Calculations on Te substituting for Sb in Cu3SbS4 (Pmn21) (1 in 4) with vdW-DF3-opt2 (remark: doubtful: it includes the strain energy of another functional's geometry) yield a substitutional energy of 0.72 eV.